{"formula": "CuAl2", "sg": "I4/mcm", "case": "randomly placed S atoms on Al sites, 11.9 per 100 lattice sites, or 18% of the Al sites", "xc": "r2SCAN on PBEsol geometries", "remark": "the lattice partly rebuilt itself on relaxing", "rough share of the projected density of states at the Fermi level (on Cu) [%]": 54, "rough share of the projected density of states at the Fermi level (on Al) [%]": 35, "rough share of the projected density of states at the Fermi level (on S) [%]": 12}